Computed values

[r2SCAN with a full core hole] amorphous In-Ga-Zn oxide (In:Ga:Zn = 3:2:1), O atom (neighbours Ga at 1.82 Å (which has 4 O), Zn at 1.97 Å (5 O), In at 2.13 Å (6 O)), defect-free, quenched sample 2, 1 eV broadening, energy scale calibrated to ZnO's measured peak (remark: not checked against measurements; a learned potential made the glass): peak absorption cross section at the oxygen K edge (1st peak out of 2) = 0.95 Mb, σ_peak (O K-edge, 2nd of 2 peaks) = 1.09 Mb
[r2SCAN with half a core hole] amorphous In-Ga-Zn-O (In:Ga:Zn = 10:1:1), O atom (neighbours Ga at 1.81 Å (which has 4 O), Zn at 1.88 Å (4 O), In at 2.15 Å (5 O); 3.6 Å from the defect) at an O vacancy (charge 0; the missing O was bonded to 2 In and 1 Ga; nearest metals In at 1.7 Å, Ga at 1.8 Å, In at 2.6 Å, Zn at 3.7 Å and Ga at 3.8 Å), broadening = 1 eV, energy calibrated to expt. ZnO peak (remark: not checked against measurements; a learned potential made the glass): peak absorption cross section at the oxygen K edge (1st peak out of 2) = 1.10 Mb, σ_peak (O K-edge, 2nd of 2 peaks) = 0.90 Mb
[r2SCAN with a full core hole] amorphous InGaZnO4 quenched at 3 K/ps, O atom (neighbours Ga at 1.83 Å (which has 4 O), Zn at 1.98 Å (4 O), Zn at 2.04 Å (5 O), In at 2.63 Å (6 O)), pristine, quenched model 8, 1 eV broadening, energies calibrated against the measured ZnO peak (remark: not checked against measurements; a learned potential made the glass): peak absorption cross section at the oxygen K edge (1st peak out of 2) = 1.11 Mb, σ_peak (O K-edge, 2nd of 2 peaks) = 1.02 Mb
[LAK with a full core hole on r2SCAN geometries] amorphous Ga-Zn oxide (Ga:Zn = 5:1), O atom (neighbours Ga at 1.81 Å (which has 4 O), Ga at 1.83 Å (4 O), Ga at 2.23 Å (5 O)), defect-free, quenched sample 6, 1 eV broadening, energy scale calibrated to ZnO's measured peak (remark: not checked against measurements; a learned potential made the glass): peak absorption cross section at the oxygen K edge (1st peak out of 3) = 1.00 Mb, σ_peak (O K-edge, 2nd of 3 peaks) = 0.90 Mb, O K-edge XANES peak cross-section (peak 3 of 3) = 0.58 Mb
[LAK with a full core hole on r2SCAN geometries] non-crystalline Ga-Zn oxide of metal composition Ga:Zn = 1:1, O atom (neighbours Ga at 1.84 Å (which has 4 O), Zn at 2.01 Å (4 O), Zn at 2.04 Å (4 O), Ga at 2.22 Å (5 O)), pristine, quenched model 7, 1 eV broadening, energies calibrated against the measured ZnO peak (remark: not checked against measurements; a learned potential made the glass): peak absorption cross section at the oxygen K edge (1st peak out of 2) = 1.12 Mb, σ_peak (O K-edge, 2nd of 2 peaks) = 0.45 Mb
[r2SCAN with half a core hole] non-crystalline In-Ga oxide of metal composition In:Ga = 1:5, O atom (neighbours Ga at 1.88 Å (which has 4 O), Ga at 1.88 Å (4 O), Ga at 1.94 Å (4 O); 2.22 Å from the defect) at an O vacancy (charge +2; the missing O was bonded to 2 In and 2 Ga; nearest metals Ga at 1.7 Å, Ga at 2.2 Å, In at 2.5 Å, In at 2.9 Å and Ga at 3.1 Å), broadening = 1 eV, energy calibrated to expt. ZnO peak (remark: not checked against measurements; a learned potential made the glass; includes a lasting rearrangement of the glass): peak absorption cross section at the oxygen K edge (1st peak out of 3) = 1.53 Mb, σ_peak (O K-edge, 2nd of 3 peaks) = 1.11 Mb, O K-edge XANES peak cross-section (peak 3 of 3) = 0.50 Mb
[r2SCAN with a full core hole] non-crystalline In-Zn oxide of metal composition In:Zn = 2:1, O atom (of a hydroxyl; neighbours Zn at 2.05 Å (which has 4 O), In at 2.21 Å (6 O), Zn at 2.30 Å (5 O); H at 0.996 Å; 1.0 Å from the defect) at interstitial H (charge +1; as a hydroxyl; nearest metals Zn at 2.4 Å, In at 2.7 Å, In at 2.7 Å, Zn at 2.8 Å and In at 2.9 Å), broadening = 1 eV, energy calibrated to expt. ZnO peak (remark: not checked against measurements; a learned potential made the glass; includes a lasting rearrangement of the glass): peak absorption cross section at the oxygen K edge (1st peak out of 2) = 1.10 Mb, σ_peak (O K-edge, 2nd of 2 peaks) = 1.55 Mb
[r2SCAN with half a core hole] amorphous In-Ga-Zn-O (In:Ga:Zn = 2:1:1), O atom (neighbours In at 2.09 Å (which has 5 O), In at 2.13 Å (4 O), In at 2.29 Å (6 O), In at 2.30 Å (6 O); 2.55 Å from the defect) at an O vacancy (charge +2; the missing O was bonded to 3 In; nearest metals In at 2.2 Å, In at 2.5 Å, Ga at 2.7 Å, Zn at 2.7 Å and Zn at 2.8 Å), broadening = 1 eV, energy calibrated to expt. ZnO peak (remark: not checked against measurements; a learned potential made the glass; includes a lasting rearrangement of the glass): peak absorption cross section at the oxygen K edge (1st peak out of 2) = 1.10 Mb, σ_peak (O K-edge, 2nd of 2 peaks) = 0.85 Mb
[r2SCAN with a full core hole] amorphous In-Ga-Zn-O (In:Ga:Zn = 2:1:3), O atom (neighbours Zn at 1.95 Å (which has 4 O), Zn at 1.96 Å (4 O), Zn at 1.96 Å (4 O), In at 2.39 Å (6 O)), pristine, quenched model 3, 1 eV broadening, energies calibrated against the measured ZnO peak (remark: not checked against measurements; a learned potential made the glass): peak absorption cross section at the oxygen K edge (1st peak out of 4) = 0.90 Mb, σ_peak (O K-edge, 2nd of 4 peaks) = 0.95 Mb, O K-edge XANES peak cross-section (peak 3 of 4) = 0.87 Mb, O K-edge absorption cross section at the 4th of 4 peaks = 0.40 Mb
[r2SCAN with half a core hole] amorphous In-Ga-Zn oxide (In:Ga:Zn = 1:3:2), O atom (neighbours Ga at 1.92 Å (which has 4 O), Ga at 1.97 Å (4 O), In at 2.18 Å (5 O); 2.51 Å from the defect) at an O vacancy (charge +2; the missing O was bonded to 1 In and 2 Ga; nearest metals Ga at 2.3 Å, In at 2.3 Å, Ga at 2.8 Å, Ga at 3.2 Å and Ga at 3.2 Å), 1 eV broadening, energy scale calibrated to ZnO's measured peak (remark: not checked against measurements; a learned potential made the glass): peak absorption cross section at the oxygen K edge (1st peak out of 5) = 1.22 Mb, σ_peak (O K-edge, 2nd of 5 peaks) = 0.87 Mb, O K-edge XANES peak cross-section (peak 3 of 5) = 0.85 Mb, O K-edge absorption cross section at the 4th of 5 peaks = 0.69 Mb, O K-edge absorption cross section at the 5th of 5 peaks = 0.71 Mb
[r2SCAN with a full core hole] non-crystalline In-Zn oxide of metal composition In:Zn = 1:2, O atom (neighbours In at 2.04 Å (which has 5 O), In at 2.10 Å (6 O), In at 2.20 Å (5 O), Zn at 2.40 Å (5 O)), pristine, quenched model 4, 1 eV broadening, energies calibrated against the measured ZnO peak (remark: not checked against measurements; a learned potential made the glass): peak absorption cross section at the oxygen K edge (1st peak out of 5) = 0.82 Mb, σ_peak (O K-edge, 2nd of 5 peaks) = 0.70 Mb, O K-edge XANES peak cross-section (peak 3 of 5) = 0.69 Mb, O K-edge absorption cross section at the 4th of 5 peaks = 0.71 Mb, O K-edge absorption cross section at the 5th of 5 peaks = 0.38 Mb
[LAK with a full core hole on r2SCAN geometries] amorphous In-Ga oxide (In:Ga = 1:2), O atom (of a hydroxyl; neighbours In at 2.22 Å (which has 6 O), In at 2.24 Å (7 O), In at 2.35 Å (6 O); H at 0.984 Å; 0.98 Å from the defect) at interstitial H (charge +1; as a hydroxyl; nearest metals Ga at 2.4 Å, In at 2.6 Å, In at 2.7 Å, In at 2.9 Å and Ga at 3.1 Å), 1 eV broadening, energy scale calibrated to ZnO's measured peak (remark: not checked against measurements; a learned potential made the glass): peak absorption cross section at the oxygen K edge (1st peak out of 3) = 1.21 Mb, σ_peak (O K-edge, 2nd of 3 peaks) = 1.17 Mb, O K-edge XANES peak cross-section (peak 3 of 3) = 0.44 Mb
[r2SCAN with a full core hole] non-crystalline Ga-Zn oxide of metal composition Ga:Zn = 1:2, O atom (neighbours Ga at 1.84 Å (which has 4 O), Zn at 1.88 Å (4 O), Zn at 1.90 Å (4 O)), pristine, quenched model 5, 1 eV broadening, energies calibrated against the measured ZnO peak (remark: not checked against measurements; a learned potential made the glass): peak absorption cross section at the oxygen K edge (1st peak out of 4) = 1.17 Mb, σ_peak (O K-edge, 2nd of 4 peaks) = 0.99 Mb, O K-edge XANES peak cross-section (peak 3 of 4) = 0.55 Mb, O K-edge absorption cross section at the 4th of 4 peaks = 0.46 Mb
[r2SCAN with a full core hole] amorphous In-Ga-Zn oxide (In:Ga:Zn = 1:4:1), O atom (neighbours Ga at 1.83 Å (which has 4 O), Ga at 1.90 Å (4 O), Zn at 2.00 Å (4 O); 2.4 Å from the defect) at an O vacancy (charge +2; the missing O was bonded to 2 Ga and 1 Zn; nearest metals Ga at 2.3 Å, Zn at 2.4 Å, Ga at 2.6 Å, Ga at 3.5 Å and Ga at 3.6 Å), 1 eV broadening, energy scale calibrated to ZnO's measured peak (remark: not checked against measurements; a learned potential made the glass): peak absorption cross section at the oxygen K edge (1st peak out of 4) = 1.15 Mb, σ_peak (O K-edge, 2nd of 4 peaks) = 0.88 Mb, O K-edge XANES peak cross-section (peak 3 of 4) = 0.45 Mb, O K-edge absorption cross section at the 4th of 4 peaks = 0.43 Mb
[r2SCAN with half a core hole] amorphous In-Ga-Zn-O (In:Ga:Zn = 4:1:1), O atom (neighbours Ga at 1.84 Å (which has 5 O), In at 2.09 Å (5 O), In at 2.17 Å (6 O)), pristine, quenched model 6, 1 eV broadening, energies calibrated against the measured ZnO peak (remark: not checked against measurements; a learned potential made the glass): peak absorption cross section at the oxygen K edge (1st peak out of 2) = 1.24 Mb, σ_peak (O K-edge, 2nd of 2 peaks) = 0.93 Mb
[r2SCAN with a full core hole] amorphous In-Zn oxide (In:Zn = 1:5), O atom (of a hydroxyl; neighbours Zn at 2.04 Å (which has 4 O), Zn at 2.13 Å (4 O), Zn at 2.17 Å (5 O); H at 0.975 Å; 0.97 Å from the defect) at interstitial H (charge +1; as a hydroxyl; nearest metals Zn at 2.4 Å, Zn at 2.4 Å, Zn at 2.5 Å, Zn at 2.8 Å and Zn at 2.8 Å), 1 eV broadening, energy scale calibrated to ZnO's measured peak (remark: not checked against measurements; a learned potential made the glass): peak absorption cross section at the oxygen K edge (1st peak out of 3) = 1.51 Mb, σ_peak (O K-edge, 2nd of 3 peaks) = 0.95 Mb, O K-edge XANES peak cross-section (peak 3 of 3) = 0.52 Mb